First-principles data

InNaO<sub>2</sub> (R-3m, rhombohedral) was studied in DFT (LDA), where its electron effective mass equals 0.28 electron masses.

HgZn<sub>3</sub>Mg<sub>4</sub>As<sub>4</sub> (P1, triclinic) was studied in DFT-HSE06, where its electron effective mass equals 0.20 electron masses.